{"formula": "TaReS4", "sg": "P-1", "case": "Br substituting for S (site 3 of 4), 1 in 24", "xc": "r2SCAN+D3(BJ)", "substitution energy [eV]": 0.08}
{"formula": "Ba2LaTaO6", "sg": "R-3", "case": "Hf substituting for La, 1 in 4", "xc": "r²SCAN", "substitution energy [eV]": 0.94}